Calculated properties

Compound; Space group; Case; Theory; Remark; Result
α-cristobalite SiO2(101) with a single-silanol density of 4.9 nm⁻²; -; "band of the Si-O stretch of OH bonded to Si (mixed with the bend of OH bonded to Si; motion of the slab's own bonds; the lower in wavenumber of 2 such; one mode per cell) at the reacting site before the step O-Hf(C5H5)2Cl* + H2O → O-Hf(C5H5)2(OH)* + HCl (earlier: HfCp2Cl2 binds at O-H and loses Cl as HCl), 1.6 nm² cell"; rev-vdW-DF2; -; mean bond distance of the stretching bonds 1.641 Å
reaction Al(N(CH3)2)Cl* → Al(N(CH3)2)* + Cl* on Al/Cu-terminated θ-CuAl2(101); -; -; optB88-vdW//rev-vdW-DF2; this method puts whole depositions too far uphill; ΔE of reaction with adsorbates at infinite separation 0.32 eV
bare (110) face of InP; -; "N atom (in NH2; bonded to 2 H, and to In of the surface) of the adsorbed product of the step NH3 → NH2* + H* (NH3 dissociates at a bond to H), coverage 0.68 per nm²"; r²SCAN on r²SCAN+rVV10 geometries; the product may have lower forms; "Bader effective charge of nitrogen in the ground state -1.29 e; QTAIM charge of N in the presence of the core hole, including the hole's charge -1.23 e; screening electrons gained by the adsorbate with the core hole (Bader count, which overstates charge transfer) 0.39"
alpha-Al2O3; R-3c; F–La complex (F_O–La_Al), charge 0, spin 1/2, about C1 symmetry, nucleus: O with 4 Al at 1.86 to 1.98 Å, 1.9 Å from the atom with the most spin; DD-PBE0 on HSE06 geometries; this charge is never the stable one; "¹⁷O isotropic hyperfine coupling constant -59.5 MHz; ¹⁷O dipolar hyperfine coupling T (A∥ = a_iso + 2T) -4.37 MHz; ¹⁷O quadrupole coupling constant 2.24 MHz; spin density integrated over the atom's Voronoi cell 0.037 electrons"
the reactant complex of the gas-phase ligand exchange ZrF4 + SiH(CH3)3 → ZrHF3 + SiF(CH3)3; -; singlet; ωB97X-D3(BJ); -; "d(Zr–F) for the bond broken by the reaction 1.92 Å; Mayer bond order of the reaction's scissile Zr–F bond 0.87; d(Si–H) for the bond broken by the reaction 1.51 Å; Mayer bond order of the reaction's scissile Si–H bond 0.75; Zr–H distance (bond formed in the reaction) 2.23 Å; zirconium-hydrogen bond order from Mayer analysis for the bond that the reaction forms 0.17"
InGaZnO4; P2/m; Li on Zn's site next to Sn on Ga's site, with its cations ordered, net spin 1 μB at charge +1 and 0 μB at charge 0; HISS; such values missed their lab check; "effective phonon energy ħΩ in charge state +1, along the +1/0 configuration coordinate 30 meV; relaxation energy in charge state 0, from the equilibrium geometry of charge state +1 1.44 eV; dimensionless Huang–Rhys coupling constant S for the defect relaxing in charge state 0 from its charge +1 geometry 39; effective phonon energy ħΩ in charge state 0, along the +1/0 configuration coordinate 33 meV; spectral width of the emission at T = 0 K (e⁻ capture, initial q = +1) 0.55 eV"
4H-SiC; P63mc; Be–Ga complex (Be_Si–Ga_Si), 4H polytype, charge 0, spin 1/2, on the hexagonal site of Si and the hexagonal site of Si, about C1 symmetry, nucleus: Si with 4 C at 1.85 to 1.91 Å, 1.85 Å from the atom with the most spin; HSE06; "not fully relaxed; probably depends on the cell's size; the isotropic part lacks core polarization"; "isotropic hyperfine interaction with the ²⁹Si nucleus 14.6 MHz; anisotropic ²⁹Si hyperfine constant b (A∥ = a + 2b) -0.83 MHz"
zero-bias junction of w-Al0.67Sc0.33N(0001) with Ti-terminated TiN(111) on both sides; -; 8 cation planes thick, ordered alloy with zigzag chains of the rarer cation, rock-salt TiN strained to fit the film, abrupt single-domain model, with Mo in place of the metal of the electrode's first plane at its top interface, polarized away from the top interface; r²SCAN+rVV10; "not checked against measurements; the electrode is strained by up to 5.6%; an electrode reconstructed"; out-of-plane electric field in the film (negative when opposite to the polarization) 4.7 MV/cm
thermal ALD of TiN on N/Ti-terminated TiN(100) from Ti(CH3)2Cp2, then (CH3)2NNH2; -; doses: 10 Pa for 2 s then 100 Pa for 10 s, with 5 s purges; a mean-field microkinetic model on r²SCAN+rVV10//rev-vdW-DF2 (worse than guessing on published processes); "this model missed its lab check; the model lacks some of a nitride's states, so a lack of growth may be false; the model has no sink for the precursor's carbon, so any that stays limits growth; self-limited growth, with solid C favoured"; "net N growth per cycle at 400 °C 1.3 atoms/nm²; net Ti growth per cycle at 400 °C 1.3 atoms/nm²"
non-crystalline In–Ga–Zn oxide with [In]:[Ga]:[Zn] = 1:2:1; -; "In atom (bonded to 6 O; 3.64 Å from the defect) at interstitial H (charge -1; as a hydroxyl; nearest metals Ga at 2.5 Å, Ga at 2.5 Å, Ga at 2.8 Å, In at 2.8 Å and In at 3.0 Å)"; HSE06 on r²SCAN geometries; "such values missed their lab check, which had only other elements; a learned potential made the glass; it may ionize in a larger cell; metals trap two of the electrons, and in HSE06 such forms are almost never as stable as charge +1; includes a lasting rearrangement of the glass"; ¹¹⁵In quadrupole coupling C_Q (eQV_zz/h) 167 MHz
MoBr on a tetragonal MoSi2(110) surface terminated by both Mo and Si atoms; -; -; rev-vdW-DF2; -; "net adsorbate charge (Bader partitioning of the electron density) -0.14 e; ΔWF on adsorption, 1.25 nm² per adsorbate 0.63 eV; highest unscaled harmonic adsorbate frequency ω_max 305 1/cm"
reaction Ti(N(CH3)2)3(Cp)* → Ti(CH3NCH2)(N(CH3)2)2(Cp)* + H* on Si/Ti-terminated C54-TiSi2(131) (axes a < b < c); -; -; harmonic transition-state theory on r²SCAN+rVV10//rev-vdW-DF2; "the same calculation in rev-vdW-DF2 missed its lab check on barriers; an adsorbate's ring lies on the surface, and has nearly left its metal; the barrier may be too low, as DFT didn't follow the whole path"; "log10(k_1/s⁻¹), forward step, T = 200 °C 2.6; log10(k_1/s⁻¹), forward step, T = 300 °C 4.3; log10(k_1/s⁻¹), forward step, T = 400 °C 5.5"